Relaxed structures from a DFT study of the reaction SiH2Cl2* → SiH2Cl* + Cl* on Si-terminated Mo3Si(110) precovered with 5.9 I per nm²

They can include metastable forms and reference structures, such as a clean host or a free molecule. Learned potentials proposed many of the starting structures, and made any amorphous part.

A slab (I8Mo48Si24), relaxed in rev-vdW-DF2 with the first 32 atoms held:
80
Lattice="11.9807 0 0 -3.9936 11.2955 0 0 0 27.5" pbc="T T F"
Si 5.99 0 6
Si 9.984 1.412 6
Si 1.997 2.824 6
Si 5.99 4.236 6
Si -1.997 5.648 6
Si 1.997 7.06 6
Si 5.99 8.472 6
Si -1.997 9.884 6
Mo 0.499 0.706 6.865
Mo 3.494 0.706 6.865
Mo -0.499 3.53 6.865
Mo 8.486 3.53 6.865
Mo 4.493 6.354 6.865
Mo 7.488 6.354 6.865
Mo 0.499 9.178 6.865
Mo 3.494 9.178 6.865
Mo 7.987 0.706 7.729
Mo 5.99 2.118 7.729
Mo 3.994 3.53 7.729
Mo 1.997 4.942 7.729
Mo 0 6.354 7.729
Mo -1.997 7.766 7.729
Mo 7.987 9.178 7.729
Mo 5.99 10.589 7.729
Mo 1.498 2.118 8.594
Mo 10.483 2.118 8.594
Mo 6.489 4.942 8.594
Mo 9.485 4.942 8.594
Mo 2.496 7.766 8.594
Mo 5.491 7.766 8.594
Mo -1.498 10.589 8.594
Mo 1.498 10.589 8.594
Si 3.97 1.415 9.438
Si 7.977 2.83 9.438
Si 0.006 4.237 9.436
Si 3.989 5.645 9.443
Si 0.006 8.469 9.438
Si 3.994 9.881 9.423
Si 7.984 11.293 9.433
Si 7.997 7.067 9.457
Mo 9.417 0.633 10.315
Mo 6.513 0.814 10.3
Mo 5.418 3.454 10.326
Mo 1.459 6.257 10.332
Mo -1.455 6.437 10.317
Mo 6.559 9.238 10.309
Mo 2.56 3.63 10.353
Mo -2.534 9.107 10.35
Mo 1.98 0.684 11.136
Mo -0.002 2.118 11.115
Mo 9.977 3.525 11.122
Mo 7.987 4.93 11.125
Mo 5.989 6.338 11.131
Mo 4.002 7.762 11.139
Mo 2.005 9.204 11.091
Mo -0.012 10.592 11.145
Mo 4.403 10.475 12.029
Mo 4.385 1.936 12.104
Mo 7.594 2.217 12.141
Mo 0.393 4.759 12.119
Mo 8.41 7.626 12.149
Mo -0.422 7.949 12.065
Mo 7.589 10.716 12.07
Mo 3.656 5.165 12.252
Si 6.061 0.06 12.671
Si 9.923 1.401 12.695
Si 1.987 2.864 12.691
Si 5.977 4.202 12.692
Si -1.99 5.715 12.706
Si 2.004 7.042 12.673
Si 5.992 8.546 12.7
Si -2.053 9.818 12.878
I 0.857 8.136 14.676
I 11.1 0.471 14.796
I 3.373 1.988 14.756
I 7.24 3.243 14.843
I -0.698 4.692 14.804
I 7.227 7.532 14.799
I 3.815 5.602 14.991
I -1.898 9.949 15.561
